Calculated properties

H-terminated Si(100)-(2×1), one H per surface dimer atom, HfCl4 adsorbed on a full inhibitor layer of butylphosphonic acid (bound by BuPO3H2 + H* → PC4H10O3* + H2; 5.1 per nm²), less one molecule per cell,, 1.18 nm² supercell by optB88-vdW//r2SCAN+rVV10 (remark: not checked against measurements) => energy change on adsorption of the intact molecule (negative if bound) -1.16 eV